DFT results

| crystal | symmetry | functional | result |
|---|---|---|---|
| hexagonal Ni2ZrYP2 | P63/mmc | r2SCAN | electrons per atom (filled shells, Y 4d) 2.2; band centre from the Fermi level (filled shells, Y 4d) -3.01 eV; electrons per atom (filled shells, Zr 4d) 3.1; band centre from the Fermi level (filled shells, Zr 4d) -2.92 eV; electrons per atom (filled shells, Ni 3d) 8.9; band centre from the Fermi level (filled shells, Ni 3d) -2.33 eV |
| tetragonal Sn5In4Mg4 | I4/m | r2SCAN | electrons per atom (filled shells, Sn 5p) 2.8; band centre from the Fermi level (filled shells, Sn 5p) -3.11 eV |
| tetragonal Ga3Zn4RhSr2 | P-4m2 | r2SCAN | electrons per atom (filled shells, Ga 4p) 3.2; band centre from the Fermi level (filled shells, Ga 4p) -2.32 eV |
| tetragonal Pt8Ti | I4/mmm | r2SCAN | electrons per atom (filled shells, Ti 3d) 2.7; band centre from the Fermi level (filled shells, Ti 3d) -3.09 eV; electrons per atom (filled shells, Pt 5d) 8.9; band centre from the Fermi level (filled shells, Pt 5d) -3.58 eV |
| orthorhombic C4H16Cl6N2Sn | Pnnm | r2SCAN+rVV10 | electrons per atom (filled shells, N 2p) 3.5; band centre from the valence band top (filled shells, N 2p) -6.86 eV; electrons per atom (filled shells, H 1s) 0.6; band centre from the valence band top (filled shells, H 1s) -5.02 eV; electrons per atom (filled shells, Sn 5s) 1.0; band centre from the valence band top (filled shells, Sn 5s) -7.74 eV |
| orthorhombic Y6SbS4 | Cmcm | r2SCAN | electrons per atom (filled shells, Y 4d) 2.2; electrons per atom (filled shells, Sb 5s) 1.5; band centre from the Fermi level (filled shells, Sb 5s) -9.98 eV; electrons per atom (filled shells, Sb 5p) 3.8; band centre from the Fermi level (filled shells, Sb 5p) -3.21 eV; electrons per atom (filled shells, S 3p) 4.6 |
| Ho4Zn5Ge6 | Cmc21 | r2SCAN | electrons per atom (filled shells, Ho 5d) 2.3; band centre from the Fermi level (filled shells, Ho 5d) -3.21 eV; electrons per atom (filled shells, Zn 3d) 9.9; band centre from the Fermi level (filled shells, Zn 3d) -8.08 eV; electrons per atom (filled shells, Ge 4s) 1.5; band centre from the Fermi level (filled shells, Ge 4s) -9.24 eV |
| orthorhombic SnMnAg2Te4 | Pmn21 | r2SCAN+rVV10 | electrons per atom (filled shells, Sn 5p) 2.2; electrons per atom (filled shells, Te 5s) 1.8; band centre from the valence band top (filled shells, Te 5s) -11.35 eV; electrons per atom (filled shells, Te 5p) 4.6; band centre from the valence band top (filled shells, Te 5p) -2.70 eV |
| YIr3Si2 | Imma | r2SCAN | electrons per atom (filled shells, Y 4d) 2.0; band centre from the Fermi level (filled shells, Y 4d) -3.06 eV; electrons per atom (filled shells, Ir 5d) 8.1; band centre from the Fermi level (filled shells, Ir 5d) -3.43 eV; electrons per atom (filled shells, Si 3p) 2.8; band centre from the Fermi level (filled shells, Si 3p) -5.01 eV |
| tetragonal Co4LaSi4 | I4/m | r2SCAN | electrons per atom (filled shells, La 5d) 2.4; band centre from the Fermi level (filled shells, La 5d) -3.13 eV; electrons per atom (filled shells, La 4f) 0.2; band centre from the Fermi level (filled shells, La 4f) -2.04 eV; electrons per atom (filled shells, Co 3d) 8.0; band centre from the Fermi level (filled shells, Co 3d) -2.47 eV |
| monoclinic C15H17N3O2 | P21 | r2SCAN+rVV10 | electrons per atom (filled shells, C 2p) 2.7; band centre from the valence band top (filled shells, C 2p) -5.32 eV; electrons per atom (filled shells, H 1s) 0.7; band centre from the valence band top (filled shells, H 1s) -5.79 eV; electrons per atom (filled shells, O 2p) 4.7; band centre from the valence band top (filled shells, O 2p) -3.52 eV |
| tetragonal Ag2SHCl | P4mm | r2SCAN+rVV10 | electrons per atom (filled shells, Cl 3p) 5.7; band centre from the valence band top (filled shells, Cl 3p) -2.80 eV |
| monoclinic TcK2Br2F4 | C2/m | r2SCAN | electrons per atom (filled shells, K 3p) 6.0; band centre from the valence band top (filled shells, K 3p) -12.12 eV; electrons per atom (filled shells, Tc 4d) 4.7; band centre from the valence band top (filled shells, Tc 4d) -3.13 eV; electrons per atom (filled shells, Br 4p) 5.5; band centre from the valence band top (filled shells, Br 4p) -1.83 eV |
| orthorhombic Ga2PdSrGe | Imm2 | r2SCAN | electrons per atom (filled shells, Pd 4d) 9.4; band centre from the Fermi level (filled shells, Pd 4d) -3.12 eV; electrons per atom (filled shells, Ga 4s) 1.1; band centre from the Fermi level (filled shells, Ga 4s) -6.80 eV; electrons per atom (filled shells, Ga 4p) 2.3; band centre from the Fermi level (filled shells, Ga 4p) -3.32 eV |
| cubic copper (Cu) | Im-3m | r2SCAN | electrons per atom (filled shells, Cu 3d) 9.8; band centre from the Fermi level (filled shells, Cu 3d) -3.00 eV |
| tetragonal Ga2Nb2Hf | P4/mbm | r2SCAN | electrons per atom (filled shells, Ga 4p) 2.3; band centre from the Fermi level (filled shells, Ga 4p) -2.64 eV |